According to transition-state theory on ωB97M-V//PBE0-D3(BJ), the gas-phase reaction Sn(OEt)4 + H2S → Sn(OEt)3(SH) + EtOH (remark: not checked against measurements; the barrier from the reactants' complex may be much higher) has a log10(k′/s⁻¹), with k′ the pseudo-first-order rate constant at 100 Pa co-reactant and 200 °C of 0.9, a log10(k′/s⁻¹), with k′ the pseudo-first-order rate constant at 100 Pa co-reactant and 300 °C of 1.1 and a log10(k′/s⁻¹), with k′ the pseudo-first-order rate constant at 100 Pa co-reactant and 400 °C of 1.3.
At the transition-state theory on PBE0-D3(BJ) level, the gas-phase reaction SnMe4 + H2S → SnMe3(SH) + CH4 (remark: not checked against measurements; the barrier from the reactants' complex may be much higher) shows a log10(k′/s⁻¹), with k′ the pseudo-first-order rate constant at 100 Pa co-reactant and 200 °C of -11.4, a log10(k′/s⁻¹), with k′ the pseudo-first-order rate constant at 100 Pa co-reactant and 300 °C of -8.8 and a log10(k′/s⁻¹), with k′ the pseudo-first-order rate constant at 100 Pa co-reactant and 400 °C of -6.9.